| formula | symmetry | system | theory | remark | result |
|---|---|---|---|---|---|
| MgSc2In | P4/mmm | Hg substituting for In, 1 in 8 | DFT (LDA) | - | DOS within ~0.4 eV of EF 0.932 states/eV per atom |
| In3AsSb2 | P1 | neutral In vacancy (next to 1 As, 2 In and 3 Sb), 36-atom cell, from the pure elements | hybrid DFT (HSE06) | doubtful: it includes the strain energy of another functional's geometry | E_f -0.02 eV |
| Zn3Ir4Si | I4/mmm, #139 | neutral Ir antisite on the Zn site (14-fold site), 32-atom simulation cell | DFT (PBEsol) | - | DOS within ~0.4 eV of EF 0.350 states/eV per atom |
| Ta3HfSi2 | Fmm2, #42 | neutral Hf antisite on the Ta site (next to 4 Hf, 4 Si and 7 Ta), 36-atom simulation cell, with respect to the elemental phases | r2SCAN+SOC | doubtful: it includes the strain energy of another functional's geometry | E_f -0.19 eV |
| Cd4Zn4Se7Te | Pm | Au substituting for Zn (site 4 of 4), 1 in 8 | hybrid DFT (HSE06) | doubtful | net magnetic moment of the simulation cell (spin only) 0.500 μ_B; max. atomic spin moment ms 0.114 μ_B |
| W2VNb | F-43m, #216 | vanadium-site Pb, sublattice concentration 1/8 | hybrid DFT (HSE06) | - | DOS within ~0.4 eV of EF 0.623 states/eV per atom |
| Ni2PtFe3(110) | P4/mmm, #123 | 7.3 Å thin film | DFT (PBEsol) | doubtful | spin polarisation of the electronic states near the Fermi level -63.83 % |
| Y2La9Ca | P4/mmm, #123 | neutral vacancy on the Y sublattice, 24-atom simulation cell | DFT (PBEsol) | - | DOS within ~0.4 eV of EF 1.533 states/eV per atom |
| PrTlMo2O8 | P4/nnc | W substituting for Mo, 1 in 4 | Hartree-Fock | - | net magnetic moment of the simulation cell (spin only) 4 μ_B; max. atomic spin moment ms 1.936 μ_B |
| La4Pt2Pd2As3P | Imm2 | - | DFT (PBEsol) | - | mean atomic volume 21.5 Å³ per atom |
| In7AlAs8 | I-4m2 | neutral As-on-In antisite (site 3 of 3), 32-atom cell, from the pure elements | PET-OMAD-S (machine-learned potential) | - | E_f 1.53 eV |
| GaAlBN3 | P21 | neutral Al vacancy, 36-atom cell, from the pure elements | r2SCAN+D4 | doubtful: the cell isn't fully relaxed | E_f 8.21 eV |
| Fe3AlGe | R-3m | - | DFT (r2SCAN) | doubtful | mean atomic volume 13.7 Å³ per atom |
| GaCoMn(110) | I4mm, #107 | 4.2 Å thin film | hybrid DFT (HSE06) | doubtful | WF 4.69 eV |
| InBN2(110) | I-42d, #122 | 9.5 Å thin film | LAK | doubtful: it includes the strain energy of another functional's geometry | γ_surf 1.00 J m⁻² |
| SnPb4SSe4(010) | C2/m, #12 | 4.3 Å thin film | HISS | - | EA 3.09 eV |
| PbInClI2 | Cmcm, #63 | 2D slab, 1 layer thick | r2SCAN+rVV10 | - | direction-averaged hole mass mh (harmonic mean) 0.679 m0 |
| Ta4Ba5O15 | P-3m1, #164 | Ba-site Na (site 1 of 3), sublattice concentration 1/5 | HISS | doubtful | net magnetic moment of the simulation cell (spin only) 1 μ_B |
| Cu2Al3Mo | Imm2, #44 | - | DFT (PBEsol) | - | mean atomic volume 13.7 Å³ per atom |
| LaY3Ru4Pb4Si4 | Cm | - | DFT (r2SCAN) | - | mean atomic volume 21.3 Å³ per atom |
| Mo2TiZrC4(010) | C2/m, #12 | 7.7 Å thin film | hybrid DFT (HSE06) | - | DOS within ~0.2 eV of EF 0.384 states/eV per atom |
| ZrSn2S6 | P-31m | sheet, 1 layer | rVV10 | - | cleavage energy 0.33 J m⁻² |
| Sc6Si2C(111) | Fm-3m, #225 | 5.0 Å thin film | hybrid DFT (HSE06) | doubtful: it includes the strain energy of another functional's geometry | γ_surf 1.22 J m⁻² |
| NbK2FrO4 | I-42m, #121 | - | hybrid DFT (HSE06) | - | theoretical lowest direct band-gap energy E_dir 5.076 eV |